DFT results

Compound; Symmetry; Theory; Result
BaSmAgS3; Cmcm; r²SCAN+rVV10; "electron mass (along a) 0.43 m_e; electron mass (along b) 0.96 m_e; electron mass (along c) 1.1 m_e"
Hf2PdSi2; C2/m; DFT-r2SCAN; states at Fermi level with spin-orbit coupling 0.39 per eV per atom
Sr2NbN3; Cmc21; DFT-r2SCAN; "mean Bader charge (Sr) 1.48 e; mean Bader charge (Nb) 2.27 e; mean Bader charge (N) -1.75 e"
SrMn2AsP; I4mm; DFT-r2SCAN; "hole mass (in the ab plane) 2.0 m_e; hole mass (along c) 0.50 m_e"
Ge2ON2; Cmc21; DFT-r2SCAN; bulk modulus 48 GPa
potassium metathioborate; R-3c; DFT-r2SCAN; "bulk over shear modulus 2.85; longitudinal sound speed 3.72 km/s; transverse sound speed 1.82 km/s; mean sound speed 2.04 km/s; Debye temperature 208 K; minimum lattice thermal conductivity 0.48 W/(m K)"
Ru5Ir3; Pmm2; DFT-r2SCAN; bulk modulus 356 GPa
Y6C2TeSe3; C2/m; DFT-r2SCAN; "colour CIELAB (L*) 58; colour CIELAB (a*) 3; colour CIELAB (b*) -3; colour CIELAB (C*) 4"
La6C2NS3; C2/m; DFT-r2SCAN; "electrons per atom (filled shells, N 2p) 4.0; band centre from the Fermi level (filled shells, N 2p) -2.38 eV; electrons per atom (filled shells, S 3p) 4.6; band centre from the Fermi level (filled shells, S 3p) -3.92 eV"
FrMnF4; P4/n; r²SCAN+U; "energy above hull 0.0 meV/atom; density 5.63 g/cm³; formation energy with spin-orbit coupling -2.945 eV/atom"
LaIrAl5; P4/mmm; DFT-r2SCAN; "electrons per atom (filled shells, La 5d) 2.9; band centre from the Fermi level (filled shells, La 5d) -2.51 eV; electrons per atom (filled shells, La 4f) 0.2; band centre from the Fermi level (filled shells, La 4f) -1.59 eV; electrons per atom (filled shells, Ir 5d) 8.2; band centre from the Fermi level (filled shells, Ir 5d) -3.54 eV"
La2Pd4GaP3; P-4m2; DFT-r2SCAN; volume 18.2 Å³/atom
V8Rh; I4/mmm; DFT-r2SCAN; "unscreened plasma energy of free electrons 5.19 eV; least unscreened plasma energy over polarisations 4.45 eV; lowest plasmon 10.53 eV; plasmonic quality −ε1/ε2 at 633 nm 0.18; sunlight absorbed by an opaque piece 35 %; daylight through a 10 nm film 18 %"
Cs2PaSI5; I4mm; r²SCAN+rVV10; "field gradient Vzz (S) -5.93 ×10²¹ V/m²; field gradient's asymmetry (S) 0.00; quadrupole coupling size (S) 9.95 MHz; highest NQR line (S) 4.98 MHz"
Y4Sn3; I-43d; DFT-r2SCAN; bulk modulus 64 GPa
Ca5Ag4Ga; P4/mmm; DFT-r2SCAN; "mean Bader basin volume (Ca) 15.1 Å³; mean Bader basin volume (Ag) 34.7 Å³; mean Bader basin volume (Ga) 34.9 Å³"